DFT results

r2SCAN molecular dynamics predicts that the recoil ejection of SiF from the surface of Si(111), with one H on each top Si atom, then modified (added HF: 0.9 per nm²) (kick along the outward normal to the group SiF as a whole, which has 3 Si-Si bonds to the surface and whose Si lies 1.63 Å below the highest atom, 1.15 nm² cell at 0 K, one trajectory after a recoil of 9.024 eV) has a kinetic energy of the SiF along the normal (at 8.76 fs) of 8.22 eV, a kinetic energy of the SiF along the normal (at 17.76 fs) of 6.26 eV, a kinetic energy of the SiF along the normal (at 29.76 fs) of 3.79 eV, a kinetic energy of the SiF along the normal (at 43.26 fs) of 2.08 eV, a kinetic energy of the SiF along the normal (at 62.76 fs) of 1.24 eV and a kinetic energy of the SiF along the normal (at 88.26 fs) of 0.73 eV.